HSE12 run on ZrO₂ (P4₂/nmc), +2% uniaxial strain along [100] finished: calculated smallest direct gap = 6.204 eV [measured: ZrO2 (tetragonal, P42/nmc): smallest direct gap = 5.87 eV (film, nanostructure, 5 nm layers in Al2O3 nanolaminate, Al2O3 absorption subtracted, optical transmission and reflection)]
hybrid DFT (HSE06) run on YNbN2 (P63/mmc) finished: calculated smallest direct gap = 0.738 eV, shear modulus (Hill average) = 177.7 GPa, Young's modulus (Hill average) = 433.1 GPa, elastic constant C11 = 477.0 GPa, elastic constant C12 = 145.8 GPa, elastic constant C13 = 129.2 GPa
DFT (PBEsol) run on HfTiSi₂S₈ (I4̄m2), -2.25% uniaxial strain along [100], other dimensions held finished: calculated smallest direct gap = 1.228 eV
hybrid DFT (HSE06) run on BeCdHgS₃ (Cm) finished: calculated smallest direct gap = 2.074 eV